Relaxed structures from a DFT study of Pt on In's site in InAl7N8 (Cm)

They can include metastable forms and reference structures, such as a clean host or a free molecule. Learned potentials proposed many of the starting structures, and made any amorphous part.

A periodic cell (Al56In7N64Pt, charge +2, atomic moments summing to 0.8 μB), relaxed in r2SCAN with forces of up to 0.13 eV/Å left:
128
Lattice="-10.1702 -6.3149 -0.003 10.1702 -6.3149 0.003 0.0301 -6.3149 10.9582" pbc="T T T"
In -5.083 -9.453 0.008
N -2.954 -9.487 0.019
Al 0.006 -9.462 0.013
N 1.928 -9.469 0.028
N -8.279 -6.313 -0.002
Al -5.109 -6.314 0.036
N -3.162 -6.314 0.033
In 0.015 -6.315 0.009
N 2.127 -6.315 0.011
Al 5.047 -6.314 0.034
N 7.061 -6.314 0.02
In -5.084 -3.176 0.008
Al 0.006 -3.167 0.009
N 1.927 -3.16 0.026
N -2.954 -3.142 0.019
Al -2.579 -11.056 0.978
N -0.621 -11.037 1.032
Al 2.491 -11.025 0.98
N -0.654 -8.031 1.013
Al -7.679 -7.918 0.975
Al -2.534 -7.898 0.962
Al 2.559 -7.885 0.965
Al 7.589 -7.886 0.979
N -5.805 -7.759 1.003
N 4.444 -7.782 1.018
N -5.804 -4.869 1.002
N 4.444 -4.846 1.017
Al -2.534 -4.731 0.961
Al 2.559 -4.743 0.964
N -0.653 -4.597 1.011
N -0.622 -1.588 1.022
Al 0.022 -14.193 2.821
N -3.175 -11.078 2.77
Al 0.022 -11.062 2.825
Al 5.062 -11.074 2.755
N 1.91 -11.036 2.784
N -8.262 -7.907 2.779
Al -5.109 -7.87 2.753
N -3.188 -7.879 2.756
Al 0.003 -7.915 2.756
N 1.915 -7.913 2.764
Al 5.073 -7.873 2.77
N 6.996 -7.867 2.772
Al 5.073 -4.755 2.77
N -3.188 -4.75 2.755
Al 0.004 -4.714 2.754
N 1.915 -4.716 2.764
N -0.713 -9.485 3.502
N -5.793 -6.314 3.527
N 4.376 -6.314 3.528
N -0.713 -3.142 3.498
Al -2.504 -6.315 3.649
Al -2.496 -12.629 3.68
N -0.573 -12.629 3.697
Al 2.502 -12.63 3.678
Al -7.572 -9.479 3.662
N -5.656 -9.47 3.66
Al -2.609 -9.473 3.654
Al 2.599 -9.465 3.666
N 4.515 -9.473 3.663
Al 7.561 -9.472 3.656
N -0.576 -6.314 3.652
Al 2.489 -6.315 3.655
In -5.063 -12.63 5.48
N -2.955 -12.631 5.501
Al -0.006 -12.631 5.547
N 1.943 -12.63 5.519
N -8.042 -9.471 5.486
Al -5.088 -9.471 5.515
N -3.135 -9.473 5.507
In 0.02 -9.48 5.469
N 2.13 -9.475 5.489
Al 5.083 -9.474 5.518
N 7.037 -9.473 5.51
In -5.06 -6.315 5.479
N -2.946 -6.316 5.484
Al 0.002 -6.316 5.505
N 1.949 -6.315 5.505
In 0.018 -3.153 5.468
Al -2.524 -14.208 6.446
Al 2.569 -14.21 6.441
Al -2.524 -11.053 6.445
Al 2.57 -11.05 6.441
Al 7.65 -11.052 6.43
Al -7.597 -11.048 6.42
Al -2.519 -7.894 6.426
Al 2.574 -7.897 6.423
N -0.643 -14.105 6.506
N -0.644 -11.158 6.506
N -5.725 -10.936 6.494
N 4.449 -10.937 6.497
N -5.723 -8.008 6.494
N 4.446 -8.008 6.497
N -0.638 -7.779 6.492
N -0.638 -4.854 6.495
Al 0.051 -17.327 8.206
Al 0.014 -14.187 8.242
N -8.235 -11.056 8.235
Al 0.014 -11.076 8.242
Al -5.089 -11.035 8.239
Al 5.094 -11.031 8.235
N 7.021 -11.034 8.246
Al -5.077 -7.913 8.232
N -3.151 -7.911 8.242
Al 0.052 -7.936 8.203
N 1.935 -7.89 8.238
Al 5.082 -7.91 8.243
N -3.171 -14.226 8.257
N 1.927 -14.189 8.25
N 1.927 -11.072 8.25
N -3.172 -11.034 8.257
N -0.689 -12.631 9.016
N -5.766 -9.469 9.01
N 4.404 -9.476 9.013
N -0.644 -6.322 8.985
Al -2.478 -15.785 9.135
Al 2.522 -15.775 9.132
Al -7.601 -12.631 9.091
Al -2.578 -12.63 9.135
Al 2.618 -12.63 9.135
N 4.548 -12.63 9.149
Al 7.544 -12.631 9.11
Al -2.478 -9.475 9.134
N -0.554 -9.467 9.149
Al 2.522 -9.485 9.131
N -0.553 -15.796 9.152
N -5.688 -12.63 9.167
Pt 10.052 -12.626 10.883

A periodic cell (Al28In3N32Pt, charge -3), relaxed in r2SCAN with forces of up to 0.11 eV/Å left:
64
Lattice="-5.0701 6.3149 5.4776 5.0701 6.3149 -5.4776 -5.1002 6.3149 -5.4806" pbc="T T T"
Al -0.03 11.116 -8.279
N -0.718 9.518 -7.475
Al -2.6 9.526 -7.321
Al -2.51 12.671 -7.299
N -0.593 12.657 -7.254
Al -2.61 15.805 -7.314
Al -0.212 6.329 -5.462
N 1.783 6.34 -5.46
Al -5.069 9.327 -5.457
In -0.08 9.505 -5.492
N 2.029 9.5 -5.496
N -3.087 9.592 -5.467
In -5.074 12.633 -5.48
N -2.961 12.68 -5.459
N -3.156 15.793 -5.453
Al -5.117 15.896 -5.442
Pt -4.707 6.765 -5.285
Al -2.676 7.874 -4.563
Al 2.415 7.894 -4.539
N -5.731 10.918 -4.511
Al -2.513 11.111 -4.503
Al -2.517 14.243 -4.503
N -5.732 14.356 -4.508
N -5.768 17.302 -4.483
N -0.716 7.831 -4.442
N -5.99 8.114 -4.377
N -0.64 11.204 -4.44
Al -5.083 7.875 -2.806
Al -5.1 11.034 -2.757
Al -5.096 14.268 -2.757
N -3.177 4.752 -2.709
Al -0.009 4.768 -2.713
N 1.902 4.808 -2.712
Al -0.06 7.915 -2.712
N 1.839 7.898 -2.684
N -3.192 11.064 -2.713
Al -0.023 11.142 -2.657
N -3.191 14.27 -2.716
N -3.15 7.974 -2.644
N -0.719 6.333 -1.952
N -5.788 9.48 -1.958
N -0.777 12.64 -1.964
Al -7.594 12.644 -1.883
N -5.653 12.656 -1.917
Al -2.507 3.191 -1.82
N -0.591 3.196 -1.815
Al -2.605 6.352 -1.827
Al -2.487 9.526 -1.813
N -0.577 9.511 -1.81
Al -2.596 12.665 -1.786
N -7.73 12.549 -0.089
N -3.128 6.343 0.037
In -5.053 9.484 -0.008
N -2.95 9.529 0.013
Al -5.086 6.351 0.065
Al -2.518 4.72 0.931
Al -2.51 7.95 0.942
Al -7.626 11.061 0.943
Al -2.492 11.143 0.927
N -5.708 7.816 1.05
N -5.728 11.134 1.046
N -3.166 4.758 2.727
N -3.147 7.925 2.736
Al -5.081 7.853 2.874

A periodic cell (Al56In7N64Pt, charge -3), relaxed in r2SCAN:
128
Lattice="-10.1702 -6.3149 -0.003 10.1702 -6.3149 0.003 0.0301 -6.3149 10.9582" pbc="T T T"
Al 0.005 -9.635 0.023
In 5.058 -9.477 0.014
N 1.975 -9.398 0.017
Al -5.273 -6.322 0.033
N -3.206 -6.321 0.026
In -0.022 -6.343 0.005
N 2.099 -6.301 0.005
Al 5.027 -6.32 0.036
N 6.93 -6.323 0.019
N -2.997 -3.151 0
N 1.911 -3.178 0.023
Al -0.052 -3.095 0.04
Pt 0.387 -12.233 0.213
Al -2.635 -11.073 0.939
Al 2.416 -11.106 0.919
Al -7.656 -7.904 0.948
Al -2.551 -7.916 0.935
Al 7.68 -7.86 0.926
Al -2.561 -4.736 0.939
N -0.665 -8.05 0.99
Al 2.537 -7.878 0.957
N 4.409 -7.771 1.027
N 4.392 -4.852 1.021
N -5.784 -4.827 1.037
Al 2.515 -4.732 0.952
N -0.675 -4.629 0.999
N -0.68 -1.693 1.003
N -0.88 -10.855 1.098
N -5.741 -7.827 1.058
Al 0.021 -11.111 2.663
Al -0.028 -7.946 2.736
Al 10.159 -7.86 2.681
Al -0.03 -4.705 2.743
N -3.242 -11.077 2.786
Al 5.061 -11.065 2.752
N 1.949 -11.005 2.832
N -8.254 -7.912 2.777
Al -5.082 -7.887 2.767
N -3.166 -7.887 2.771
N 1.895 -7.905 2.77
Al 5.079 -7.867 2.754
N 6.983 -7.865 2.762
N -3.182 -4.753 2.766
Al 5.041 -4.753 2.766
N 1.892 -4.713 2.768
N -0.692 -9.509 3.524
N -5.778 -6.321 3.534
N 4.348 -6.318 3.529
N -0.7 -3.139 3.52
Al -2.49 -12.625 3.642
Al 2.494 -12.62 3.649
Al -2.574 -9.497 3.637
Al 7.586 -9.46 3.638
Al -2.487 -6.318 3.65
N -0.582 -12.638 3.688
Al -7.594 -9.46 3.654
N -5.673 -9.473 3.678
Al 2.599 -9.463 3.663
N 4.525 -9.459 3.675
N -0.571 -6.319 3.663
Al 2.461 -6.314 3.653
N -2.958 -12.631 5.486
Al -0.011 -12.633 5.506
N 1.946 -12.631 5.513
N -8.043 -9.466 5.484
Al -5.089 -9.468 5.512
N -3.138 -9.47 5.503
In 0.025 -9.478 5.465
N 2.138 -9.468 5.495
Al 5.086 -9.474 5.513
N 7.038 -9.479 5.507
In -5.052 -6.314 5.484
N -2.941 -6.315 5.491
Al -0.018 -6.316 5.537
N 1.941 -6.311 5.505
In 5.103 -6.312 5.472
In 0.01 -3.168 5.479
Al -2.517 -14.209 6.433
Al 2.553 -14.208 6.438
Al -2.518 -11.052 6.433
Al -7.615 -11.04 6.432
Al 2.555 -11.047 6.435
Al 2.554 -7.897 6.434
N -0.643 -14.095 6.493
N -0.644 -11.169 6.493
Al 7.673 -11.059 6.465
N -5.73 -10.931 6.478
N 4.437 -10.938 6.492
N -5.735 -8.005 6.493
N 4.44 -8.009 6.479
Al -2.505 -7.891 6.452
N -0.634 -7.798 6.5
N -0.624 -4.848 6.528
N -3.167 -14.234 8.229
Al -0.013 -14.203 8.244
N 1.91 -14.188 8.238
Al 5.088 -14.225 8.243
N -8.23 -11.056 8.218
Al -0.013 -11.068 8.242
N 1.906 -11.069 8.239
Al -5.076 -11.03 8.223
N -3.162 -11.029 8.233
Al 5.082 -11.035 8.239
N 6.982 -11.035 8.249
N -3.183 -7.914 8.242
N 1.91 -7.888 8.211
Al 5.092 -7.913 8.222
Al -0.013 -7.84 8.295
Al 10.181 -11.125 8.357
N -0.715 -12.633 8.999
N -5.778 -9.471 8.992
N 4.364 -9.47 8.981
N -0.741 -6.338 8.994
Al -2.485 -15.797 9.138
N -0.58 -15.778 9.132
Al 2.5 -15.787 9.142
Al -7.579 -12.641 9.089
N -5.615 -12.631 9.073
Al -2.616 -12.633 9.144
Al 2.58 -12.629 9.134
N 4.494 -12.629 9.137
Al -2.486 -9.466 9.138
N -0.57 -9.485 9.136
Al 2.474 -9.459 9.132
Al 7.625 -12.632 9.168
N -3.013 -15.787 10.941
N -7.708 -12.737 10.874
In 5.07 -9.473 10.944

A periodic cell (Al28In3N32Pt, charge -3), relaxed in r2SCAN:
64
Lattice="-5.0701 6.3149 5.4776 5.0701 6.3149 -5.4776 -5.1002 6.3149 -5.4806" pbc="T T T"
Al 0.007 11.062 -8.088
Al -2.593 9.528 -7.294
N -0.709 9.481 -7.34
Al -2.494 12.651 -7.293
Al -2.61 15.809 -7.308
N -0.578 12.662 -7.223
N -2.903 6.359 -5.478
Al -0.163 6.35 -5.452
N 2.131 9.501 -5.464
In -5.061 12.665 -5.475
N -3.141 15.794 -5.456
N 1.76 6.399 -5.433
Al -5.12 9.422 -5.431
N -3.164 9.523 -5.441
In 0.023 9.478 -5.395
N -2.947 12.66 -5.449
Al -2.621 7.893 -4.537
Al 2.59 7.886 -4.539
N -5.753 7.998 -4.471
N -5.729 10.958 -4.49
Al -2.515 11.083 -4.491
Al -2.521 14.251 -4.5
N -5.723 14.362 -4.492
N -0.721 7.807 -4.441
N -0.638 11.184 -4.42
N -5.757 17.129 -4.209
Al -5.113 7.899 -2.773
N -3.162 4.753 -2.67
Al -0.005 4.783 -2.731
N 1.903 4.803 -2.71
N -3.2 7.93 -2.697
Al -0.009 7.859 -2.74
N 1.913 7.885 -2.705
Al -5.104 11.064 -2.738
N -3.188 11.06 -2.697
Al -5.104 14.272 -2.727
N -3.196 14.269 -2.701
Al -0.021 11.12 -2.571
N -0.758 12.792 -2.188
N -5.792 9.493 -1.981
N -0.708 6.322 -1.944
N -0.594 9.385 -1.873
N -5.695 12.657 -1.867
Al -2.484 3.182 -1.818
N -0.567 3.215 -1.812
Al -2.593 6.351 -1.815
Al -2.48 9.492 -1.832
Al -7.653 12.661 -1.797
Al -2.55 12.652 -1.751
Pt -0.281 12.12 -0.285
N -3.127 6.357 0.049
N -2.942 9.525 -0.005
In -5.049 9.553 -0.037
Al -0.013 9.623 -0.003
Al -5.089 6.357 0.099
Al -7.701 11.118 0.93
Al -2.434 11.158 0.882
Al -2.507 4.758 0.964
N -5.706 7.877 0.983
Al -2.492 7.964 0.954
N -5.78 11.174 1.032
N -3.151 4.766 2.749
Al -5.047 7.973 2.741
N -3.14 7.947 2.752

A periodic cell (Al56In7N64Pt, charge -2, atomic moments summing to 0.8 μB), relaxed in r2SCAN:
128
Lattice="-10.1702 -6.3149 -0.003 10.1702 -6.3149 0.003 0.0301 -6.3149 10.9582" pbc="T T T"
N -2.969 -9.481 0.002
N 1.934 -9.46 0.03
N -7.763 -6.266 0.022
Al -5.177 -6.312 0.039
N -3.172 -6.312 0.028
In -0.011 -6.296 0.003
N 2.107 -6.318 0.004
Al 5.034 -6.312 0.044
N 6.942 -6.308 0.031
N 1.962 -3.187 0.021
In 5.096 -3.171 0.002
Al -0.002 -3.039 0.008
Al -0.034 -9.542 0.053
Al -2.474 -11.083 0.932
Al -7.639 -7.884 0.93
Al -2.534 -7.902 0.947
Al 7.618 -7.859 0.932
Al -2.533 -4.716 0.942
Al 2.556 -11.027 0.972
N -0.66 -10.948 1.021
N -0.653 -8.004 1.008
Al 2.529 -7.893 0.953
N -5.725 -7.81 1.032
N 4.404 -7.779 1.021
N 4.409 -4.851 1.024
N -5.709 -4.811 1.041
Al 2.539 -4.741 0.953
N -0.649 -4.578 0.994
N -0.738 -1.668 1.013
Al -0.006 -11.054 2.702
Al 10.159 -7.865 2.701
Al -0.014 -4.696 2.74
N -3.179 -11.073 2.761
N 1.923 -11.027 2.777
N -8.256 -7.914 2.759
Al -5.078 -7.882 2.757
N -3.161 -7.878 2.771
Al -0.013 -7.921 2.753
N 1.906 -7.911 2.768
Al 5.071 -7.874 2.756
N 6.976 -7.87 2.768
N -3.155 -4.75 2.771
Al 5.084 -4.755 2.752
Al -5.069 -4.747 2.763
N 1.904 -4.718 2.765
N -0.69 -9.48 3.538
N -5.777 -6.315 3.524
N 4.369 -6.312 3.523
N -0.696 -3.131 3.515
Al -2.483 -12.627 3.643
Al 2.496 -12.631 3.64
Al -7.58 -9.468 3.645
Al -2.574 -9.484 3.646
Al 7.589 -9.458 3.645
N -0.567 -12.625 3.675
N -5.653 -9.475 3.668
Al 2.593 -9.476 3.655
N 4.519 -9.469 3.673
Al -2.475 -6.315 3.658
N -0.559 -6.307 3.672
Al 2.479 -6.312 3.651
In -5.057 -12.628 5.469
N -2.947 -12.631 5.482
Al -0.006 -12.631 5.506
N 1.95 -12.635 5.501
N -8.039 -9.476 5.478
Al -5.084 -9.473 5.512
N -3.131 -9.469 5.508
In 0.024 -9.457 5.497
N 2.14 -9.48 5.481
Al 5.092 -9.477 5.514
N 7.043 -9.479 5.507
In -5.051 -6.322 5.479
N -2.939 -6.32 5.494
Al -0.005 -6.321 5.545
N 1.951 -6.319 5.502
In 0.016 -3.169 5.476
Al -2.515 -14.209 6.435
Al 2.555 -14.216 6.432
Al -7.611 -11.052 6.433
Al -2.514 -11.054 6.434
Al 2.562 -11.054 6.431
Al 2.577 -7.905 6.423
N -0.637 -14.097 6.492
N -0.637 -11.17 6.49
Al 7.663 -11.059 6.456
N -5.728 -10.938 6.483
N 4.442 -10.943 6.488
N -5.737 -8.01 6.486
N 4.46 -8.012 6.481
Al -2.496 -7.89 6.463
N -0.62 -7.779 6.546
N -0.632 -4.85 6.525
N -3.157 -14.233 8.237
Al -0.002 -14.202 8.243
N 1.916 -14.199 8.239
Al 5.075 -14.236 8.235
N -8.249 -11.074 8.226
Al -0.001 -11.071 8.238
N 1.921 -11.078 8.236
Al -5.08 -11.041 8.229
N -3.164 -11.035 8.235
Al 5.084 -11.036 8.236
N 6.984 -11.032 8.244
N -3.197 -7.922 8.243
N 1.963 -7.903 8.201
Al 5.095 -7.914 8.232
Al 10.164 -11.112 8.321
Al 0.036 -7.839 8.361
N -0.701 -12.636 8.998
N -5.796 -9.482 8.991
N 4.397 -9.477 8.999
N -0.802 -6.319 9.013
Al -2.475 -15.798 9.137
N -0.559 -15.785 9.146
Al 2.487 -15.805 9.137
Al -7.589 -12.649 9.132
N -5.625 -12.635 9.109
Al -2.596 -12.632 9.138
Al 2.591 -12.636 9.132
N 4.507 -12.635 9.139
Al -2.478 -9.47 9.131
N -0.57 -9.498 9.129
Al 2.509 -9.476 9.129
Al 7.553 -12.636 9.167
Pt 0.413 -6.556 10.786
In 5.112 -15.774 10.948
N -2.96 -9.461 10.952

A periodic cell (Al56In7N64Pt, charge -2, atomic moments summing to 0.8 μB), relaxed in r2SCAN:
128
Lattice="-10.1702 -6.3149 -0.003 10.1702 -6.3149 0.003 0.0301 -6.3149 10.9582" pbc="T T T"
Al -0.006 -9.585 0.001
N -2.967 -9.498 0.003
N 1.947 -9.459 0.025
Al -5.152 -6.312 0.043
N -3.169 -6.324 0.028
In -0.013 -6.33 0.001
N 2.105 -6.309 0.006
Al 5.037 -6.314 0.046
N 6.953 -6.325 0.025
N 1.918 -3.155 0.028
In 5.09 -3.162 0.004
Al -0.046 -3.082 0.039
N -7.963 -6.292 0.101
Al -2.484 -11.101 0.926
Al -2.525 -7.917 0.943
Al 7.693 -7.872 0.931
Al -2.537 -4.73 0.948
N -0.628 -10.983 1.044
Al 2.537 -11.041 0.976
N -0.647 -8.052 0.992
Al -7.662 -7.88 0.968
Al 2.532 -7.892 0.952
N -5.75 -7.794 1.024
N 4.405 -7.779 1.021
N -5.73 -4.826 1.034
N 4.401 -4.846 1.017
Al 2.525 -4.724 0.952
N -0.658 -4.62 1.001
N -0.659 -1.673 1.019
N -3.176 -11.082 2.749
Al 0.009 -11.071 2.742
Al -0.016 -7.932 2.739
Al 5.08 -4.758 2.746
Al -0.02 -4.709 2.747
Al -0.017 -1.574 2.707
Al 5.086 -11.063 2.767
N 1.922 -11.025 2.793
N -8.262 -7.912 2.783
Al -5.09 -7.88 2.754
N -3.171 -7.884 2.759
N 1.903 -7.914 2.766
Al 5.084 -7.872 2.75
N 6.992 -7.872 2.76
N -3.169 -4.754 2.768
N 1.9 -4.718 2.765
N -0.707 -9.494 3.512
N -5.783 -6.316 3.528
N 4.369 -6.315 3.518
N -0.703 -3.149 3.526
Al -2.488 -12.635 3.649
Al -7.581 -9.468 3.645
Al -2.591 -9.489 3.639
Al 7.585 -9.464 3.648
N -0.572 -12.635 3.686
Al 2.492 -12.631 3.655
N -5.654 -9.479 3.661
Al 2.596 -9.469 3.662
N 4.519 -9.464 3.674
Al -2.486 -6.32 3.651
N -0.57 -6.322 3.657
Al 2.477 -6.316 3.651
N -2.957 -12.636 5.486
Al -0.014 -12.635 5.516
N 1.941 -12.627 5.511
N -8.033 -9.467 5.472
Al -5.089 -9.471 5.508
N -3.14 -9.477 5.497
In 0.021 -9.485 5.464
N 2.134 -9.47 5.489
Al 5.082 -9.473 5.522
N 7.032 -9.478 5.51
In -5.054 -6.312 5.482
N -2.943 -6.316 5.489
Al -0.013 -6.314 5.53
N 1.945 -6.314 5.502
In 5.103 -6.319 5.471
In 0.021 -3.165 5.483
Al -2.528 -14.212 6.44
Al 2.551 -14.211 6.433
Al -2.532 -11.057 6.437
Al -7.603 -11.042 6.422
Al 2.551 -11.047 6.439
Al -2.513 -7.896 6.443
Al 2.554 -7.89 6.444
N -0.651 -14.096 6.49
N -0.652 -11.17 6.493
Al 7.674 -11.059 6.46
N -5.72 -10.937 6.48
N 4.428 -10.938 6.491
N -5.743 -8.006 6.479
N 4.437 -8.008 6.493
N -0.635 -7.805 6.479
N -0.621 -4.843 6.517
N -3.188 -14.221 8.242
Al -0.009 -14.191 8.234
N 1.913 -14.182 8.24
Al 5.062 -14.238 8.229
Al -0.009 -11.069 8.239
N 1.911 -11.065 8.245
N -8.216 -11.039 8.195
Al -5.108 -11.042 8.239
N -3.184 -11.048 8.239
Al 5.068 -11.024 8.237
N 6.964 -11.023 8.242
N -3.219 -7.942 8.225
N 1.915 -7.88 8.233
Al 5.061 -7.9 8.248
Al 0.02 -17.422 8.342
Al -0.011 -7.888 8.264
N -0.887 -6.366 8.8
N -0.706 -12.629 8.999
N -5.793 -9.474 9.003
N 4.372 -9.469 9.01
Al -2.49 -15.79 9.127
N -0.588 -15.754 9.121
Al 2.494 -15.79 9.128
N -5.676 -12.627 9.147
Al -2.596 -12.634 9.136
Al 2.59 -12.626 9.134
N 4.508 -12.631 9.14
Al 7.505 -12.649 9.136
Al -2.497 -9.478 9.127
N -0.582 -9.495 9.133
Al 2.484 -9.459 9.141
Al -7.671 -12.603 9.196
Pt -10.007 -12.433 10.523
In 5.119 -15.776 10.958
N -2.946 -9.471 10.955

A periodic cell (Al28In3N32Pt, charge -2, atomic moments summing to 0.8 μB), relaxed in r2SCAN with forces of up to 0.10 eV/Å left:
64
Lattice="-5.0701 6.3149 5.4776 5.0701 6.3149 -5.4776 -5.1002 6.3149 -5.4806" pbc="T T T"
Al -0.052 11.074 -8.162
N -0.729 9.487 -7.376
Al -2.623 9.507 -7.29
Al -2.529 12.649 -7.285
Al -2.613 15.792 -7.312
N -0.608 12.653 -7.234
N -2.882 6.415 -5.544
N 2.109 9.481 -5.465
In -5.086 12.66 -5.475
N -3.122 15.753 -5.454
Al -5.099 15.926 -5.456
Al -0.119 6.343 -5.45
N 1.829 6.341 -5.44
Al -5.13 9.427 -5.425
N -3.169 9.523 -5.439
In 0.001 9.499 -5.423
N -2.972 12.644 -5.448
Pt -4.961 18.483 -5.442
Al -2.599 7.924 -4.536
Al 2.587 7.876 -4.532
N -5.759 8.004 -4.468
N -5.742 10.955 -4.48
Al -2.534 11.076 -4.491
Al -2.536 14.217 -4.497
N -5.736 14.364 -4.487
N -0.703 7.811 -4.445
N -0.653 11.188 -4.395
N -5.944 17.135 -4.285
Al -5.123 7.896 -2.771
N -3.2 4.737 -2.694
Al -0.067 4.775 -2.711
N 1.837 4.787 -2.675
N -3.204 7.928 -2.707
Al -0.036 7.889 -2.717
N 1.884 7.881 -2.709
Al -5.105 11.049 -2.731
N -3.188 11.06 -2.693
N -3.193 14.245 -2.696
Al -5.111 14.264 -2.728
Al -0.002 11.117 -2.586
N -5.799 9.482 -1.97
N -0.742 6.337 -1.943
Al -7.606 12.665 -1.854
N -5.672 12.653 -1.857
N -0.714 12.698 -1.937
Al -2.508 3.176 -1.819
N -0.595 3.189 -1.804
Al -2.626 6.339 -1.821
Al -2.521 9.485 -1.818
N -0.613 9.455 -1.822
Al -2.581 12.656 -1.772
N -3.145 6.341 0.044
In -5.132 9.496 0.002
N -3.02 9.505 0
Al -5.101 6.336 0.09
Al -2.519 7.953 0.947
Al -7.73 11.118 0.9
Al -2.519 4.741 0.955
Al -2.62 11.093 0.973
N -5.798 11.184 1.025
N -5.73 7.805 1.055
N -3.163 7.927 2.745
N -3.151 4.761 2.75
Al -5.077 7.9 2.813

A periodic cell (Al56In7N64Pt, charge -2, atomic moments summing to 0.8 μB), relaxed in r2SCAN:
128
Lattice="-10.1702 -6.3149 -0.003 10.1702 -6.3149 0.003 0.0301 -6.3149 10.9582" pbc="T T T"
N -2.982 -9.484 0.006
Al -0.04 -9.541 0.049
N 1.923 -9.456 0.019
Al -5.16 -6.316 0.029
N -3.176 -6.316 0.028
In -0.006 -6.311 0.005
N 2.111 -6.326 0.004
Al 5.042 -6.315 0.041
N 6.957 -6.317 0.035
N 1.968 -3.209 0.017
In 5.074 -3.159 0.013
Al -0.003 -3.05 0.018
Pt 0.152 -0.475 0.035
Al -2.479 -11.083 0.939
Al 2.503 -11.051 0.934
Al -2.54 -7.906 0.947
Al -7.721 -7.849 0.889
Al -2.53 -4.721 0.946
N -0.659 -10.956 1.01
N -0.663 -8.015 1.008
Al 2.528 -7.899 0.952
Al 7.564 -7.882 0.97
N -5.782 -7.785 1.012
N 4.406 -7.785 1.022
N 4.415 -4.858 1.025
N -5.76 -4.842 1.024
Al 2.542 -4.747 0.955
N -0.651 -4.609 0.998
N -0.834 -1.834 1.173
Al -0.021 -11.069 2.701
Al -5.108 -7.879 2.738
Al -0.022 -4.707 2.747
Al -0.017 -14.209 2.774
N -3.183 -11.079 2.767
N 1.906 -11.04 2.764
N -8.264 -7.916 2.768
N -3.183 -7.881 2.763
Al -0.021 -7.929 2.752
N 1.899 -7.918 2.766
Al 5.048 -7.88 2.768
N 6.941 -7.875 2.801
Al -5.097 -4.756 2.75
N -3.177 -4.754 2.766
Al 5.08 -4.761 2.755
N 1.898 -4.722 2.766
N -0.701 -9.488 3.535
N -5.791 -6.318 3.524
N 4.356 -6.313 3.529
Al 2.485 -12.635 3.64
Al -7.58 -9.469 3.638
Al -2.587 -9.484 3.644
N -0.706 -3.166 3.565
Al -2.497 -12.634 3.656
N -0.582 -12.63 3.695
N -5.655 -9.475 3.661
Al 2.576 -9.489 3.651
N 4.499 -9.483 3.673
Al 7.578 -9.468 3.658
Al -2.488 -6.319 3.653
N -0.57 -6.322 3.673
Al 2.47 -6.316 3.653
N -2.956 -12.633 5.495
Al -0.009 -12.63 5.518
N 1.948 -12.634 5.504
In -10.141 -9.484 5.498
N -8.028 -9.469 5.476
Al -5.084 -9.469 5.508
N -3.133 -9.468 5.51
In 0.014 -9.463 5.494
N 2.131 -9.482 5.484
Al 5.078 -9.482 5.517
N 7.028 -9.482 5.517
In -5.052 -6.319 5.473
N -2.94 -6.32 5.492
Al -0.011 -6.323 5.545
N 1.945 -6.318 5.507
In 5.106 -6.32 5.474
Al -2.52 -14.213 6.44
Al 2.567 -14.21 6.434
Al -2.518 -11.054 6.439
Al 2.562 -11.056 6.436
Al -7.602 -11.046 6.423
Al 2.563 -7.906 6.432
N -0.643 -14.096 6.5
N -0.643 -11.17 6.496
Al 7.662 -11.059 6.457
N -5.722 -10.936 6.48
N 4.444 -10.948 6.498
N -5.722 -8.006 6.493
N 4.446 -8.015 6.487
Al -2.495 -7.89 6.462
N -0.621 -7.782 6.549
N -0.636 -4.851 6.521
N -3.161 -14.235 8.242
Al -0.001 -14.194 8.246
N 1.918 -14.191 8.237
Al 5.1 -14.222 8.243
N -8.236 -11.053 8.212
Al -0.004 -11.073 8.242
N 1.919 -11.076 8.237
Al -5.077 -11.034 8.226
N -3.167 -11.035 8.238
Al 5.102 -11.043 8.244
N 1.956 -7.892 8.225
Al 5.094 -7.918 8.233
Al 0.023 -17.39 8.286
N 7.011 -11.045 8.256
N -3.16 -7.904 8.257
Al 0.036 -7.852 8.36
N -0.704 -12.637 9.003
N -5.785 -9.471 8.987
N 4.404 -9.482 8.999
N -0.672 -6.276 9.021
Al -2.475 -15.797 9.142
N -0.558 -15.776 9.144
Al 2.496 -15.79 9.132
Al -7.571 -12.622 9.104
N -5.623 -12.631 9.108
Al -2.596 -12.633 9.137
Al 2.596 -12.633 9.134
N 4.511 -12.633 9.143
Al -2.48 -9.475 9.139
N -0.58 -9.51 9.128
Al 2.514 -9.48 9.135
Al 7.64 -12.629 9.185
N -7.909 -12.557 10.886
In 5.089 -15.796 10.954
N -2.983 -9.474 10.955
